1. orthorhombic Y2Ni2Al(100) surface (space group Immm, #71), t_film = 4.1 Å: PET-OMat-S (machine-learned potential) surface energy σ 1.26 J/m^2